First-principles data

HfSn2S5Se (Cm), sheet, 2 layers by vdW-DF-cx (remark: doubtful) → electron affinity 5.74 eV
In5P2AsSb2 (Cm), (010) surface, 8.7 Å film by DFT-r2SCAN → electron affinity 3.81 eV
orthorhombic Cr1 H2 O2 (Cmc2_1), two-dimensional crystal, 1L by LDA+U (remark: not the ground state) → electron affinity 2.26 eV
SnSSe (P21/m), sheet, 1 layer by r2SCAN+D3(BJ) → electron affinity 5.17 eV
Bi1 O2 S4 Sb3, two-dimensional crystal by SCAN (remark: doubtful) → electron affinity 3.60 eV
trigonal Ga2 Se1 Te1 (P3m1), two-dimensional crystal, layer count 4 by PBE+D3(BJ) (remark: doubtful) → electron affinity 4.99 eV
cubic ScN, (001) facet, 6.8-Å-thick slab by DFT-PBE → electron affinity 3.31 eV
rhombohedral Al1 As1 In1 Sb1 (R3m), (11-20) facet, 8.7-Å-thick slab by DFT-PBE → electron affinity 3.97 eV
α-Ga2O3 (R-3c), (0001) surface, 4.5 Å film by rSCAN → electron affinity 3.55 eV [observed: Ga2O3 (C2/m): electron affinity 4 eV (approximate)]
trigonal Cd1 Hg1 Te2 (P3m1), (11-20) facet, 6.9-Å-thick slab by DFT-PBE → electron affinity 3.71 eV
antifluorite Rb2Se (Fm-3m), (110) surface, 17.2 Å film by PBE0@PBE → electron affinity 1.32 eV
Sc2O3 (R-3c), (0001) surface, 4.7 Å film by vdW-DF2 → electron affinity 1.75 eV
Cl1 I1 In2, two-dimensional crystal by DFT-PBE → electron affinity 2.82 eV
Si2CGe (P3m1), (11-20) surface, 3.5 Å film by DFT-PBE → electron affinity 4.44 eV
Si3GeC2O4 (C2), sheet, 2 layers by HSE06@PBE (remark: doubtful) → electron affinity 3.91 eV
γ-GaSe (R3m), sheet, 3 layers by HSE06+D4 → electron affinity 3.72 eV [observed: GaSe (phase not stated): electron affinity 3.35 eV]